DFT results

Calculations on Co<sub>i</sub> diffusion in β-Ga<sub>2</sub>O<sub>3</sub> (charge state +1, unpaired electrons: 2) with HSE06 yield a migration barrier E<sub>m</sub> in the [0 1 0] direction of 0.08 eV.